crystal	space group	system	functional	remark	result
Au2CrO2	P-3m1, #164	(0001) plane strained biaxially by +0.5%	WC	-	degree of spin polarisation around E_F 86.75 %; maximum local spin moment 2.374 μ_B
Ba2SrCaSe4	Cmmm	-	DFT-LDA	-	E_f -2.04 eV atom⁻¹
Sr6Mg3Zn2Cu	Cmmm, #65	-	DFT-LDA	doubtful: it includes the strain energy of another functional's geometry	E_f -0.04 eV atom⁻¹
L12 CrNi3	Pm-3m, #221	-	v2-sregTM	-	DOS within ~0.4 eV of E_F 1.199 states/eV per atom; degree of spin polarisation around E_F 55.20 %; maximum local spin moment 2.345 μ_B
HgBe3S3Se	R3m	+1% uniaxial strain along [11-20]	HSE	-	calculated minimum direct band gap 2.250 eV
Ca2AuCuP2	P-6m2, #187	-	HSE	-	elastic stiffness c44 36.01 GPa; ν (Hill average) 0.252; longitudinal wave velocity of the polycrystalline aggregate 4.904 km s⁻¹; transverse sound velocity v_t of the polycrystalline aggregate 2.824 km s⁻¹; θ_D^el 344.8 K
NbRh3	Pm-3m, #221	-	GGA-PBEsol	-	DOS within ~0.4 eV of E_F 0.609 states/eV per atom
ordered Mg0.75Zn0.25Se	Amm2, #38	-	r²SCAN	-	harmonic average of the effective mass of holes over crystal directions 0.968 m_0; ω_max(Γ) of the simulation cell 315.0 cm⁻¹; MgSe–ZnSe mixing energy (P42/mnm endmembers as reference) 10.73 meV atom⁻¹